{"formula": "wurtzite AlN with Mg on 25% of the cation sites and Ta on 12.5% of the cation sites", "case": "(0001) film at +3% biaxial strain, one quasi-random Al30Mg12Ta6N48 cell, single domain", "xc": "DFT-PBEsol", "remark": "not checked against measurements; functionals disagree widely", "stress-form piezoelectric constant (e33) [C m⁻²]": 3.73}
{"formula": "cubic In2O3", "case": "substitutional ruthenium impurity at the indium site (RuIn), lowest formation energy configuration for each q", "xc": "DD-r²SCAN", "remark": "not checked against measurements", "ΔV_rel (q = +1, EF = EV) [Å³]": -5.7, "relaxation volume for q = +1, EF at the CBM [Å³]": 0.0}
{"formula": "the gas-phase dissociation MoO2H⁻ → Mo(O)H + O⁻", "xc": "ωB97M-V//ωB97X-D3(BJ)", "remark": "not checked against measurements; unsure, as CCSD(T) disagrees", "0 K dissociation energy [eV]": 7.14}
{"formula": "an adlayer of Me-amd on Rh(111)", "case": "1.01 nm² cell, Me-amd: N,N'-dimethylacetamidinate", "xc": "rev-vdW-DF2", "work function at a coverage of 4.0 per nm² [eV]": 2.38, "layer-averaged Bader charge of the adsorbates at a surface density of 4.0 nm⁻² [e]": -0.41}
{"formula": "bismuth ad-atom on a free-standing InSe sheet one layer thick", "xc": "DFT-HSE06", "remark": "such sites, shapes and spins missed their lab check", "Bi atom height h relative to the outer atomic plane of the sheet at charge +1 [Å]": 2.43, "QB(Bi) at q = +1 [e]": 0.53, "total spin magnetization for charge state 0 [Bohr magnetons]": 3, "dNN(Bi–Se), q = -1 [Å]": 2.79, "Bi atom height h relative to the outer atomic plane of the sheet at charge -1 [Å]": 2.61, "QB(Bi) at q = -1 [e]": 0.22}
{"formula": "beryllium–gallium neutral-atom pair in isolation", "case": "pair energy minus the sum of the isolated-atom energies, lowest state found", "xc": "scalar-relativistic LDA", "remark": "not checked against measurements", "interaction potential at an internuclear distance of 0.1 Å [eV]": 8750.6, "interaction potential at an internuclear distance of 0.125 Å [eV]": 6086.5, "interaction potential at an internuclear distance of 0.15 Å [eV]": 4418.0, "interaction potential at an internuclear distance of 0.2 Å [eV]": 2513.9, "interaction potential at an internuclear distance of 0.25 Å [eV]": 1545.8, "interaction potential at an internuclear distance of 0.3 Å [eV]": 1016.0}
{"formula": "MoF6/fluorinated m-HfO2(-111) (18.3 F nm⁻²)", "case": "coverage 0.76 × 10¹⁴ cm⁻², molecular state", "xc": "r²SCAN+rVV10", "remark": "the surface is metastable, as it has a lower form; a bond of the surface opens", "shortest F_ads–Hf_surf bond distance [Å]": 2.37, "maximum adsorption-induced Mo–F bond length change [Å]": 0.080}
{"formula": "(0001) surface of ruthenium with every fcc hollow occupied by one hydrogen atom", "case": "C atom (in C6H12; bonded to H and 2 C, and to Ru of the surface; C-C 1.49 to 1.54 Å, C-surface Ru 2.17 Å) of reacted 3-hexyne (turned into C6H11 (with H from the slab, on H and Ru)), surface concentration Γ = 0.99 nm⁻²", "xc": "PBEsol ΔSCF on r²SCAN+rVV10 geometries", "remark": "its lab check passed, but had no case like this; other products may be lower", "Fermi-referenced C 1s XPS binding energy calibrated to a single measured peak [eV]": 283.77}